{"compound": "W solute at the Σ5(210)[001] STGB in bcc Mo", "system": "site of lowest segregation energy, one solute atom per 0.89 nm²", "method": "r2SCAN", "shortest W-Mo distance from the solute [Å]": 2.71, "Bader charge of the W solute [e]": -0.14, "Voronoi volume of the W solute [Å³]": 16.0}